DFT results

HfZr$_{3}$Fe$_{4}$Cu$_{2}$ (space group P1, #1) | r²SCAN+rVV10 | theoretical energy gap 0.00 eV
Al$_{6}$P$_{5}$Sb (space group C2, #5), substitutional Ge impurity at the Sb site, 1 of 4 replaced | PBEsol+D3(BJ) (remark: doubtful: it includes the strain energy of another functional's geometry) | substitution energy 0.94 eV
In2Al3P5 (space group C2), (100) surface, 17.8 Å film | HSE06 hybrid DFT | electron affinity (EA) 3.31 eV
WPd3Cu2 (space group P4/mmm) | MACE-MPA-0 (machine-learned potential) | bulk elastic modulus 166 GPa
lanthanum fluorosulfide (LaSF) (space group P$\bar{6}$m2, #187), substitutional O impurity at the F site, 1 of 18 replaced | DFT (PBEsol) | substitution energy 2.50 eV
Sc$_{4}$AsBi$_{3}$ (space group Cmmm, #65), neutral Bi vacancy (site 2 of 2), supercell size: 32 atoms, reference: pure elements | DFT (PBEsol) | defect formation enthalpy ΔH$_{f}$ 2.52 eV
TaPt (space group Cmcm, #63) | EAM (force field) | cell volume per atom 17.0 Å3/atom
ZrIrPdAl (space group F-43m), (110) surface, 4.5 Å film | DFT (PBEsol) | E$_{surf}$ 1.65 J/m^2